First-principles data

[r2SCAN] Heusler Ni2TiIn: unit cell dimension a = 6.066 Å; vs measured: a = 6.099 Å (Cu2MnAl type)